monoclinic HfSn2GeO8 [C2/m, #12]; r2SCAN meta-GGA; bulk modulus: 221 GPa
monoclinic InGaAl2Sb2As2 [Cm, #8]; PET-OMat-S (machine-learned potential); bulk modulus: 51 GPa
monoclinic Ga4Br3Cl [Cm, #8]; PET-MAD-S 1.6+D3(BJ) (machine-learned potential) (remark: doubtful: it relaxed to a cell whose proportions differ from the given one's by over 8%); bulk modulus: 19 GPa
Rh3Zn2Sb [P-3m1]; HSE06 hybrid DFT; bulk modulus: 190 GPa